Simulation summary

r2SCAN run on ordered Ta0.2Nb0.8 (space group I4/m), substitutional titanium on the tantalum site, substitution level 1/5 finished: density of electronic states g(E) within roughly 0.4 eV on either side of the Fermi level = 1.369 states/eV per atom
r2SCAN run on Sn2BiSbSe5 (space group Cm), (0 1 0)-oriented surface, 5.8 Å thick finished: surface energy σ = 0.08 J/m2
r2SCAN run on Hf3Ni4Ge2Si2 (space group Immm) finished: heat of formation = -0.81 eV atom⁻¹
PBEsol run on HfNiSi3 (space group Cmmm) finished: average volume per atom = 14.6 A^3/atom
WC run on CaLa (space group P4/nmm) (remark: doubtful: it includes the strain energy of another functional's geometry) finished: heat of formation = 0.04 eV atom⁻¹
BEEF-vdW run on Hf4NiSi (space group I422) finished: density of electronic states g(E) within roughly 0.4 eV on either side of the Fermi level = 1.044 states/eV per atom
DD-RSH-CAM run on GaAl2As3 (space group Pm) finished: computed widest band gap in the vicinity of the Fermi level = 2.059 eV, computed HOMO-LUMO energy gap ΔE_HL = 2.059 eV
PET-MAD-S 1.6 (machine-learned potential) run on HfZrSn (space group P4/nmm), (1 0 0)-oriented surface, 10.2 Å thick finished: surface energy σ = 1.87 J/m2
PBEsol run on Ti2In5 (space group P4/mbm), substitutional tantalum on the titanium site, substitution level 1/8 finished: density of electronic states g(E) within roughly 0.4 eV on either side of the Fermi level = 0.618 states/eV per atom
r2SCAN run on HfCrSi (space group Pnma), (010) surface, 6.8 Å film finished: work function = 4.05 eV
PET-OMat-S (machine-learned potential) run on Mn5Al (space group Cmmm), neutral manganese vacancy defect (site 2 of 3), 36-atom simulation cell, Mn-rich chemical potentials finished: defect formation energy = 1.33 eV
TM run on L12 NbRu3, substitutional tantalum on the niobium site, substitution level 1/8 finished: density of electronic states g(E) within roughly 0.4 eV on either side of the Fermi level = 1.106 states/eV per atom